[r²SCAN] intermetallic Mg3TiIr4 (P4/mmm, tetragonal): DOS at the Fermi level = 0.34 per eV per atom
[r²SCAN] sodium ruthenium phosphide NaRu2P2 (I4/mmm, tetragonal): ħω_p (intraband, unscreened) = 4.08 eV, minimum unscreened plasma energy over polarizations = 3.87 eV, ħω of the lowest plasmon = 20.97 eV, solar absorptance of an opaque sample = 53 %, T_vis of a 10 nm film = 30 %, hyperbolic spectral bandwidth Δ(ħω) = 0.00 eV
[r²SCAN] intermetallic Sc3Mg2Pt3 (P63/mcm, hexagonal): imaginary part of the interband dielectric function at 3 eV = 11, imaginary part of the interband dielectric function at 5 eV = 8.8
[r²SCAN] zirconium silver carbide Zr4AgC3 (P63/mmc, hexagonal): Re(ε) at 633 nm = 1.5, dielectric loss factor ε″ at 633 nm wavelength = 15